{"compound": "rhombohedral ordered Mg0.5Cd0.5Se", "space_group": "R3m", "method": "DFT (LDA)", "volume [Å³/atom]": 26}
{"compound": "rhombohedral ordered Sc0.8Ga0.2N", "space_group": "R-3m", "method": "PET-OMAD-S (machine-learned potential)", "bulk modulus [GPa]": 193}
{"compound": "monoclinic YLuSc8Ga2N12", "space_group": "C2/m", "method": "PET-OMat-S (machine-learned potential)", "lowest optical phonon at the zone centre (negative if imaginary) [cm⁻¹]": -150.2}
{"compound": "InSe", "system": "2D sheet, in-plane εxx = εyy = +1%", "method": "DFT-PBE", "remark": "without LO-TO splitting", "top optical phonon [cm-1]": 212}
{"compound": "GaAlAs2", "space_group": "P3m1", "method": "SCAN", "volume [Å³/atom]": 23}
{"compound": "beta-TeO3", "system": "(0001) biaxial strain, ε = -3%", "method": "DFT-PBEsol", "calculated smallest direct gap [eV]": 1.346}
{"compound": "orthorhombic ordered BaZr0.5Ti0.5O3", "space_group": "Amm2", "system": "(100) biaxial strain, ε = -1%", "method": "rigid-ion Morse (force field)", "remark": "doubtful", "lowest optical phonon at the zone centre (negative if imaginary) [cm⁻¹]": 106.5}
{"compound": "tetragonal MgHfS3", "space_group": "P4mm", "method": "DFT-PBEsol", "energy of formation [eV/atom]": -1.2}